DFT results

DFT-HSE06 gives Sr2In6Cd (P-3m1) a ΔE_f of -0.36 eV atom⁻¹.
DFT-PBEsol predicts that Mn2PdNiSb2 (R3m) (+2% biaxial strain in the (0001) plane, other dimensions held) has a mean NN distance of 2.565 Å, a shortest bond length from Pd to its first coordination sphere of 2.647 Å and a longest Pd bond length in the first coordination shell of 2.689 Å.
DFT-HSE06 gives WCo2Al (Fm-3m) (remark: doubtful: it includes the strain energy of another functional's geometry) a ΔE_f of -0.24 eV atom⁻¹.
DFT (LDA) predicts that PbO2 (Fm-3m) has an electronic density of states near the Fermi level (within about 0.2 eV) of 0.283 states/eV per atom and a ⟨v_F⟩ of 2.162 10⁵ m/s.